{"compound": "CaS6SrW2", "space_group": "P4/mmm", "method": "GGA-PBE", "remark": "doubtful", "near-Fermi-level density of states (DOS, window half-width ≈ 0.2 eV) [states/eV per atom]": 0.335}
{"compound": "CoHfSi", "space_group": "F-43m", "system": "(110) plane strained biaxially by -2.25%", "method": "revPBE", "near-Fermi-level density of states (DOS, window half-width ≈ 0.2 eV) [states/eV per atom]": 1.433, "Fermi-surface average of vF [10⁵ m/s]": 1.744, "degree of spin polarisation around EF [%]": -21.40, "max. atomic spin moment ms [μ_B]": 0.320}
{"compound": "CuGaO2", "space_group": "R3m", "system": "+1.5% [11-20] uniaxial strain", "method": "GGA-PBEsol", "near-Fermi-level density of states (DOS, window half-width ≈ 0.2 eV) [states/eV per atom]": 0.348, "E(ε) − E(0) [meV per atom]": 0.576, "uniaxial stress (+ tensile, − compressive) [GPa]": 1.153}
{"compound": "Ge5Sn", "space_group": "I-4m2", "method": "r²SCAN", "near-Fermi-level density of states (DOS, window half-width ≈ 0.2 eV) [states/eV per atom]": 0.016}
{"compound": "V2InC", "space_group": "P63/mmc", "system": "+1.5% uniaxial strain along [1-100]", "method": "GGA-PBE", "near-Fermi-level density of states (DOS, window half-width ≈ 0.2 eV) [states/eV per atom]": 0.718, "E(ε) − E(0) [meV per atom]": 2.613, "uniaxial stress (+ tensile, − compressive) [GPa]": 3.562}
{"compound": "PtCo3Ti2Si2", "space_group": "Pm", "method": "r²SCAN", "near-Fermi-level density of states (DOS, window half-width ≈ 0.2 eV) [states/eV per atom]": 0.730}
{"compound": "AuHgSn8", "space_group": "C222", "system": "-0.8% [100] uniaxial strain", "method": "vdW-DF2", "remark": "doubtful", "near-Fermi-level density of states (DOS, window half-width ≈ 0.2 eV) [states/eV per atom]": 0.511}
{"compound": "B2 TiAl", "space_group": "Pm-3m", "method": "DFT-LDA", "near-Fermi-level density of states (DOS, window half-width ≈ 0.2 eV) [states/eV per atom]": 1.160, "Fermi-surface average of vF [10⁵ m/s]": 2.684, "E − E(P-6m2) [meV per atom]": -25.26}
{"compound": "MgPd3", "space_group": "Cmmm", "system": "uniaxial [001] strain of -3.6%, laterally clamped", "method": "vdW-DF-C09", "remark": "doubtful: the average over energy may be far from the value at the Fermi level itself, and can even change the other way", "near-Fermi-level density of states (DOS, window half-width ≈ 0.2 eV) [states/eV per atom]": 0.659, "Fermi-surface average of vF [10⁵ m/s]": 4.279}
{"compound": "CuW", "space_group": "P4/nmm", "system": "(100) plane strained biaxially by +0.8%", "method": "PW91", "near-Fermi-level density of states (DOS, window half-width ≈ 0.2 eV) [states/eV per atom]": 0.540, "Fermi-surface average of vF [10⁵ m/s]": 3.947}
{"compound": "CN3Ti4", "space_group": "Cmmm", "system": "(010) plane strained biaxially by -0.8%", "method": "GGA-PBE", "near-Fermi-level density of states (DOS, window half-width ≈ 0.2 eV) [states/eV per atom]": 0.351}
{"compound": "BaCCo2N", "space_group": "Fmmm", "system": "(001) plane strained biaxially by +3%", "method": "DFT-LDA", "near-Fermi-level density of states (DOS, window half-width ≈ 0.2 eV) [states/eV per atom]": 0.573}
{"compound": "Al3NiPt", "space_group": "P3m1", "method": "TPSS", "near-Fermi-level density of states (DOS, window half-width ≈ 0.2 eV) [states/eV per atom]": 0.216}
{"compound": "AlMo3", "space_group": "Immm", "method": "GGA-PBE", "near-Fermi-level density of states (DOS, window half-width ≈ 0.2 eV) [states/eV per atom]": 0.769, "Fermi-surface average of vF [10⁵ m/s]": 3.702}
{"compound": "GeSi7Sn2", "space_group": "R3m", "method": "WC", "near-Fermi-level density of states (DOS, window half-width ≈ 0.2 eV) [states/eV per atom]": 0.086}
{"compound": "GeSiW", "space_group": "I4mm", "system": "sheared by +1.12% between the [100] and [001] axes", "method": "LDA (VWN)", "near-Fermi-level density of states (DOS, window half-width ≈ 0.2 eV) [states/eV per atom]": 0.170, "Fermi-surface average of vF [10⁵ m/s]": 4.855}
{"compound": "AuCu3-type In3Y", "method": "r²SCAN", "near-Fermi-level density of states (DOS, window half-width ≈ 0.2 eV) [states/eV per atom]": 0.419, "Fermi-surface average of vF [10⁵ m/s]": 7.588}
{"compound": "NbO6Pb2Ti", "space_group": "P4/mmm", "system": "(001) plane strained biaxially by -0.75%", "method": "GGA-PBE", "near-Fermi-level density of states (DOS, window half-width ≈ 0.2 eV) [states/eV per atom]": 0.249, "E(ε) − E(0) [meV per atom]": 1.725, "average in-plane stress (tensile positive) [GPa]": -2.573}
{"compound": "As2MgRu", "space_group": "R3m", "method": "r²SCAN+rVV10", "near-Fermi-level density of states (DOS, window half-width ≈ 0.2 eV) [states/eV per atom]": 0.882, "Fermi-surface average of vF [10⁵ m/s]": 3.360}
{"compound": "Se2Te4Ti3", "space_group": "P3m1", "method": "r²SCAN+rVV10", "near-Fermi-level density of states (DOS, window half-width ≈ 0.2 eV) [states/eV per atom]": 0.374}
{"compound": "Mo3W", "space_group": "C2/m", "system": "(010) plane strained biaxially by -1%", "method": "r²SCAN", "near-Fermi-level density of states (DOS, window half-width ≈ 0.2 eV) [states/eV per atom]": 0.519, "E(ε) − E(0) [meV per atom]": 5.066, "average in-plane stress (tensile positive) [GPa]": -5.009}
{"compound": "AlBAsSb", "space_group": "R3m", "system": "+1.5% biaxial strain in the (0001) plane, other dimensions held", "method": "GGA-PBE", "near-Fermi-level density of states (DOS, window half-width ≈ 0.2 eV) [states/eV per atom]": 0.166, "Fermi-surface average of vF [10⁵ m/s]": 3.714, "E(ε) − E(0) [meV per atom]": 3.451, "average in-plane stress (tensile positive) [GPa]": 1.683}
{"compound": "CaZn2AsBi", "space_group": "P3m1", "method": "PW91", "near-Fermi-level density of states (DOS, window half-width ≈ 0.2 eV) [states/eV per atom]": 0.074}
{"compound": "Co2Mn3Pt5", "space_group": "P2/m", "system": "sheared by +1.12% between the [001] and [010] axes", "method": "GGA-PBE", "near-Fermi-level density of states (DOS, window half-width ≈ 0.2 eV) [states/eV per atom]": 0.827, "degree of spin polarisation around EF [%]": -18.21, "max. atomic spin moment ms [μ_B]": 3.633, "E(ε) − E(0) [meV per atom]": 0.423, "shear stress σs [GPa]": 0.854}